Relaxed structures from a DFT study of Al on Ti's site next to a vacancy of O in SrTiO3 (I4/mcm); on the O site with 4 Sr and 2 Ti at a mean 2.49 Å

They can include metastable forms, forms that only their symmetry keeps from distorting, and reference structures, such as a clean host or a free molecule. Many lattices were held, and may come from another functional. Learned potentials proposed many of the starting structures, and made any amorphous part.

A supercell with the defect (1 Al, 77 O, 26 Sr and 25 Ti atoms, charge +2, net moment 1 μB), relaxed in HSE06:
129
Lattice="11.0356 -5.5178 0 8.2767 8.2767 3.913 -2.7588 2.759 11.7386" pbc="T T T"
O 9.774 -4.375 0.169
O 8.305 -2.711 1.921
O 5.568 0.001 1.914
O 11.04 -0.005 1.92
O 2.845 2.799 1.926
Sr 10.997 -2.674 1.995
Sr 2.851 0.008 1.982
Sr 8.246 0.034 2.004
Sr 5.497 2.774 1.982
O 1.381 1.36 3.718
O 9.741 -4.171 3.755
O 12.453 4.155 3.824
Ti 8.24 -2.752 3.937
O 4.177 -1.357 3.892
O 6.955 -1.355 3.902
O 9.707 -1.369 3.91
O 12.46 -1.38 3.881
O 4.168 1.381 3.877
O 6.912 1.443 3.872
O 9.682 1.395 3.904
O 12.449 1.393 3.853
O 15.215 1.39 3.929
Ti 2.693 2.735 3.939
O 4.189 4.146 3.899
O 15.221 4.146 3.901
O 6.981 4.25 3.852
O 9.704 4.164 3.898
Ti 5.48 0.011 3.974
Ti 10.994 0.02 3.973
Ti 8.235 2.78 3.959
Ti 13.734 2.784 3.966
Ti 5.425 5.498 3.972
Ti 10.975 5.553 3.999
O 9.647 6.963 4.055
O 7.011 7.133 4.05
O 8.34 -2.801 5.813
O 5.558 0.028 5.841
O 11.105 0.031 5.838
O 2.755 2.704 5.815
O 8.278 2.788 5.835
O 13.763 2.79 5.844
O 5.561 5.495 5.837
O 11.144 5.484 5.837
Sr 11.015 -2.703 5.918
Sr 8.256 0.014 5.893
Sr 13.756 0.015 5.909
Sr 5.486 2.751 5.914
Sr 11.008 2.773 5.909
Sr 16.466 2.77 5.906
Sr 8.24 5.457 5.904
Sr 13.767 5.529 5.917
Sr 2.799 0.005 5.96
O 9.656 6.962 7.576
O 9.71 -1.364 7.742
O 6.971 6.939 7.671
Ti 8.244 -2.765 7.824
O 6.961 -1.377 7.762
O 1.414 1.388 7.821
O 4.191 1.37 7.832
O 6.94 1.384 7.819
O 9.697 1.392 7.792
O 12.45 1.394 7.844
O 15.206 1.392 7.775
O 1.426 4.144 7.801
O 4.179 4.147 7.777
O 6.931 4.143 7.833
O 9.679 4.174 7.781
O 15.205 4.161 7.779
Ti 5.496 -0.011 7.89
Ti 10.987 0.013 7.877
Ti 2.722 2.767 7.878
Ti 8.227 2.769 7.878
Ti 13.742 2.771 7.89
O 12.431 4.162 7.871
Ti 5.472 5.534 7.852
Ti 10.985 5.53 7.872
Ti 8.269 8.266 8.008
O 8.399 -2.746 9.724
O 2.799 2.775 9.746
O 5.565 5.574 9.732
O 10.96 5.621 9.725
O 5.612 -0.086 9.77
Sr 2.731 0.012 9.827
Sr 8.27 0.034 9.767
O 11.018 -0.038 9.769
Sr 0.037 2.783 9.774
Sr 5.494 2.786 9.795
O 8.334 2.756 9.753
Sr 11.006 2.766 9.821
O 13.871 2.763 9.759
Sr 2.73 5.539 9.814
Sr 13.77 5.527 9.81
O 8.357 8.247 9.763
Sr 5.456 8.282 9.826
Sr 8.244 5.472 9.853
Al -2.623 2.767 11.505
O 12.433 4.146 11.646
O 6.996 1.275 11.688
O 1.423 1.397 11.699
O 4.211 1.384 11.677
O 9.716 1.387 11.727
O 12.468 1.388 11.707
O 1.409 4.136 11.71
O 6.903 4.086 11.687
O 4.167 4.163 11.691
O 9.673 4.155 11.719
O 15.218 4.162 11.717
O 4.188 6.918 11.743
O 6.956 6.889 11.721
O 12.462 6.899 11.69
O 6.942 9.648 11.657
Ti 5.446 0.039 11.79
Ti 10.961 -0.005 11.806
Ti 2.71 2.794 11.778
Ti 8.233 2.762 11.787
Ti 13.731 2.772 11.785
Ti 5.471 5.536 11.785
Ti 10.99 5.533 11.812
O 9.697 6.925 11.801
O 9.642 -1.408 11.857
Ti 8.236 8.289 11.857
Sr 10.996 2.773 13.729
O 13.83 2.841 13.68
O 5.569 5.522 13.659
Sr 8.247 5.525 13.748
O 11.117 5.499 13.66
Sr 13.77 5.518 13.743
Sr 5.485 8.262 13.691
O 8.229 8.36 13.695
